Computed values

H loss from cyclic CH2CH2CH2CHCH* to cyclic CH2CH2CHCHCH* and adsorbed H on Al-terminated NiAl(100) was studied in harmonic transition-state theory on optB88-vdW//rev-vdW-DF2 (remark: the same calculation in rev-vdW-DF2 missed its lab check on barriers), where its log10 of the forward rate constant in s⁻¹ (200 °C) equals 5.0, its log10 of the forward rate constant in s⁻¹ (300 °C) equals 6.4, its log10 of the forward rate constant in s⁻¹ (400 °C) equals 7.4, its log10 of the backward rate constant in s⁻¹ (300 °C, per site at unit coverages) equals 2.5 and its log10 of the reaction probability per collision from the gas (300 °C) equals 0.0.
Within harmonic transition-state theory on rev-vdW-DF2, the dissociation of Rh(acac)3* into Rh(acac)2* and acac* on Rh(211) with 11.2 preadsorbed B atoms per nm² (1.78 nm² cell, acac: acetylacetonate) (remark: this method missed its lab check on clean surfaces' barriers; the surface itself rearranges; DFT didn't follow the whole path; may be too fast, as any rise to the separated fragments isn't counted) is found to have a log10 of the forward rate constant in s⁻¹ (200 °C) of 0.0, a log10 of the forward rate constant in s⁻¹ (300 °C) of 2.4 and a log10 of the forward rate constant in s⁻¹ (400 °C) of 4.1.